First-principles data

r2SCAN+rVV10 predicts that a surface Zr atom (bonded to 6 O, and to O of the adsorbate; 1.1 Å below the adsorbate-free surface's top heavy atom; one of 2 alike) beside the adsorbed product of the step MoO2Cl2 → MoO2Cl* + Cl* on bare (1̄11) surface of monoclinic ZrO₂ (adsorption density 0.75 nm⁻²) (remark: the product may have lower forms) has a shortest Zr–O bond length of 2.05 Å, a length of the longest zirconium–oxygen bond of 2.23 Å and a bond length between surface Zr and adsorbate O of 2.31 Å.